First-principles data

According to r²SCAN, Al [Fm-3m] (under a constant hydrostatic pressure of 4 GPa, in tension along [100], other stresses relaxed, stress and strain counted from the hydrostatic state) (remark: past the first instability in r2SCAN) has a lateral strain normal to both the tensile axis and [010] at 20% elongation of -3.7 %, a lateral strain normal to both the tensile axis and [010] at 22.5% elongation of -3.9 %, a lateral strain normal to both the tensile axis and [010] at 25% elongation of -4.1 %, a lateral strain normal to both the tensile axis and [010] at 27.5% elongation of -4.3 %, a lateral strain normal to both the tensile axis and [010] at 30% elongation of -4.5 % and a lateral strain normal to both the tensile axis and [010] at 32.5% elongation of -4.7 %.

According to r²SCAN, ZnO (zinc oxide) [P63mc, No. 186] (wurtzite, uniaxial tension along [2-1-10], all other stress components relaxed) has a transverse strain ε_[0001] under an applied tensile strain of 15% of -5.5 %, a transverse strain ε_[0001] under an applied tensile strain of 17.5% of -6.8 %, a transverse strain ε_[0001] under an applied tensile strain of 18.8% of -7.7 % and a transverse strain ε_[0001] under an applied tensile strain of 20% of -9.0 %.

At the r²SCAN level, NiAl [Pm-3m] (under a constant hydrostatic pressure of 4 GPa, in tension along [100], other stresses relaxed, stress and strain counted from the hydrostatic state) shows a transverse strain ε_[010] under an applied tensile strain of 30% of -9.7 %, a transverse strain ε_[010] under an applied tensile strain of 32.5% of -10.0 %, a transverse strain ε_[010] under an applied tensile strain of 35% of -10.3 % and a transverse strain ε_[010] under an applied tensile strain of 37.5% of -10.6 %.

According to r²SCAN, Si3N4 [P63/m] (β-Si3N4-type structure, in tension along [10-10], other stresses relaxed) has a lateral strain normal to both the tensile axis and [0001] at 15% elongation of -5.4 %, a lateral strain normal to both the tensile axis and [0001] at 17.5% elongation of -6.0 %, a lateral strain normal to both the tensile axis and [0001] at 20% elongation of -6.6 %, a lateral strain normal to both the tensile axis and [0001] at 21.2% elongation of -6.7 %, a lateral strain normal to both the tensile axis and [0001] at 21.6% elongation of -6.7 % and a lateral strain normal to both the tensile axis and [0001] at 21.9% elongation of -6.7 %.

At the r²SCAN level, C (carbon) [Fd-3m, No. 227] (tensile loading in the [210] direction, uniaxial stress state) shows a lateral strain normal to both the tensile axis and [001] at 1% elongation of 0.0 %, a lateral strain normal to both the tensile axis and [001] at 2.5% elongation of -0.1 %, a lateral strain normal to both the tensile axis and [001] at 5% elongation of -0.2 %, a lateral strain normal to both the tensile axis and [001] at 7.5% elongation of -0.2 %, a lateral strain normal to both the tensile axis and [001] at 10% elongation of -0.2 % and a lateral strain normal to both the tensile axis and [001] at 12.5% elongation of -0.2 %.

According to r²SCAN, an ordered alloy with Cd on 1 of 8 Al sites in AlN [P63mc] (wurtzite structure, neutral Al7CdN8 cell of symmetry P3m1, in tension along [0001], other stresses relaxed) has a transverse strain ε_[2-1-10] under an applied tensile strain of 13.8% of -1.9 %.

At the r²SCAN level, Ge [Fd-3m] (under a constant hydrostatic pressure of 8 GPa, in tension along [100], other stresses relaxed, stress and strain counted from the hydrostatic state) (remark: past the first instability in r2SCAN) shows a transverse strain ε_[010] under an applied tensile strain of 22.5% of -5.3 %, a transverse strain ε_[010] under an applied tensile strain of 23.5% of -5.7 %, a transverse strain ε_[010] under an applied tensile strain of 25% of -6.2 % and a transverse strain ε_[010] under an applied tensile strain of 27.5% of -7.5 %.

According to r²SCAN, Ti [P63/mmc] (in tension along [0001], other stresses relaxed) (remark: in r2SCAN the structure is unstable, or nearly so, even before it's strained) has a lateral strain normal to both the tensile axis and [2-1-10] at 45% elongation of -8.0 %, a lateral strain normal to both the tensile axis and [2-1-10] at 47.5% elongation of -8.2 % and a lateral strain normal to both the tensile axis and [2-1-10] at 50% elongation of -8.2 %.